compound; space group; functional; magnetic moment [μB per atom]
K₂AgPu₂S₆; No. 12; r2SCAN+rVV10; 0.64
TlMn3(CO3)4; R32; r2SCAN+U; 0.70
RbCeSiS₄; No. 4; r2SCAN+rVV10; 0.14
CaMn4S8; R-3m; r2SCAN; 0.33
Fr₂KAmF₆; No. 225; r2SCAN; 0.60
KEuP₃O₉; No. 188; r2SCAN; 0.50
CoIr₂Pd; No. 166; r2SCAN; 0.00
Cs₄AcU₃Se₈; No. 166; r2SCAN+rVV10; 0.56
Ni2CoGa; I4/mmm; r2SCAN; 0.56
Mn₃Pd₂Au₃; No. 189; r2SCAN; 0.00
CuSeO4·H2O; P-1; r2SCAN; 0.00
NpPtPH; No. 156; r2SCAN; 0.96